{"formula": "Y2Pd5Au", "sg": "I4/mmm", "xc": "r2SCAN", "formation energy [eV/atom]": -0.90}
{"formula": "SrPdCuSbAs", "sg": "P4/nmm", "xc": "r2SCAN", "formation energy [eV/atom]": -0.69}
{"formula": "Rh4Sn3Bi", "sg": "Pm", "xc": "r2SCAN", "formation energy [eV/atom]": -0.42}
{"formula": "CuZn2GaSe4", "sg": "R3m", "xc": "r2SCAN", "formation energy [eV/atom]": -0.61}
{"formula": "As2P", "sg": "Cm", "xc": "r2SCAN+rVV10", "formation energy [eV/atom]": 0.04}
{"formula": "La4Ni2InGe4", "sg": "C2/m", "xc": "r2SCAN", "formation energy [eV/atom]": -0.80}
{"formula": "Y3Ni3Cu", "sg": "Cmcm", "xc": "r2SCAN", "formation energy [eV/atom]": -0.35}
{"formula": "Fe2CuAl2", "sg": "R-3m", "xc": "r2SCAN", "formation energy [eV/atom]": -0.20}